{"formula": "4H-SiC", "sg": "P6_3mc, no. 186", "case": "Al-Be pair (Al_Si–Be_Si)", "xc": "HSE06 hybrid DFT", "association energy (positive means attraction) for (Al_Si–Be_Si)^{×} formed from Al_Si^{×} + Be_Si^{×} [eV]": 0.21, "association energy (positive means attraction) for (Al_Si–Be_Si)′ formed from Al_Si′ + Be_Si^{×} [eV]": 0.12, "association energy (positive means attraction) for (Al_Si–Be_Si)′′ formed from Al_Si′ + Be_Si′ [eV]": -0.39, "association energy (positive means attraction) for (Al_Si–Be_Si)′′′ formed from Al_Si′ + Be_Si′′ [eV]": -0.95}
{"formula": "URuB4", "sg": "Cmmm", "case": "B and Ru on each other's sites, charge: 0", "xc": "r2SCAN meta-GGA", "total energy change on exchanging the positions of two nearby atoms [eV]": 3.84}
{"formula": "hexagonal Sr3(BO3)P", "sg": "P6_3/mmc, no. 194", "case": "neutral P monovacancy, P-rich", "xc": "r2SCAN meta-GGA", "energy of formation with atoms fixed at their unrelaxed positions [eV]": 4.84, "change in net magnetic moment [Bohr magnetons]": 1}
{"formula": "triclinic C14H28Cu2O20 (010) surface", "sg": "P-1, no. 2", "case": "top layer H (out of HO), then H, H (out of H2O), HO (out of H2O), O (out of HO) and H", "xc": "r2SCAN+rVV10", "filled surface-state level above E_v [eV]": 0.13, "direction-averaged surface stress (tensile positive) [N/m]": 0.5}
{"formula": "monoclinic HfO2", "sg": "P2_1/c, no. 14", "case": "C-Zr pair (C_O–Zr_Hf)", "xc": "HSE06 hybrid DFT", "remark": "C_O–Zr_Hf(+6) has rearranged away from the named sites; C_O–Zr_Hf(+6) may not be converged; the host may rearrange around C_O(+6); C_O(+6) may not be converged", "association energy (positive means attraction) for (C_O–Zr_Hf)^{••••••} formed from C_O^{••••••} + Zr_Hf^{×} [eV]": -0.01}
{"formula": "orthorhombic Li2PdO2", "sg": "Immm, no. 71", "case": "Tm dopant on a Pd site", "xc": "r2SCAN with HSE06 band edges", "remark": "further charges may be stable", "number of unpaired electrons outside 4f shells in charge state +1": 0.00, "number of unpaired electrons outside 4f shells in charge state 0": 1}
{"formula": "hexagonal Y3CuGeS7", "sg": "P6_3, no. 173", "case": "Y-on-Ge antisite, at the defect's most favorable μ limit", "xc": "r2SCAN with HSE06 band edges", "remark": "further charges may be stable", "formation energy with the Fermi level at midgap [eV]": 1.90}
{"formula": "monoclinic ZrO2", "sg": "P21/c", "case": "F on O's site next to Sr on Zr's site", "xc": "HSE06 hybrid DFT", "remark": "the host may rearrange around F_O–Sr_Zr(+2); the host may rearrange around Sr_Zr(+2)", "association energy (positive means attraction) for Fermi level at the host's own trapped hole's level [eV]": 0.43}